harmonic transition-state theory on rev-vdW-DF2 gives CH3OH* → CH3* + OH* over Ru(0001) precovered with 1,3-cyclohexadiene at 1.9 nm⁻² (1.59 nm² cell, chd: 1,3-cyclohexadiene) (remark: this method missed its lab check on clean surfaces' barriers; a structure isn't fully relaxed) a log10 k_f(200 °C) in s⁻¹ of -0.7, a log10 k_f(300 °C) in s⁻¹ of 1.9, a log10 k_f(400 °C) in s⁻¹ of 3.8, a log10 of the reverse rate constant in s⁻¹ at 300 °C, per site at unit coverages of -6.3 and a log10 of the reactive uptake coefficient at 300 °C, excluding site blocking by the layer of -8.7.
harmonic transition-state theory on optB88-vdW//rev-vdW-DF2 gives the reaction HI* → H* + I* on Ir(111) precovered with 1.9 (MeCp) per nm² (surface cell area 1.61 nm²) (remark: the same calculation in rev-vdW-DF2 missed its lab check on clean surfaces' barriers; the saddle is mainly another motion than the bond's breaking) a log10 k_f(200 °C) in s⁻¹ of 10.5, a log10 k_f(300 °C) in s⁻¹ of 10.9, a log10 k_f(400 °C) in s⁻¹ of 11.2 and a log10 of the reverse rate constant in s⁻¹ at 300 °C, per site at unit coverages of -2.9.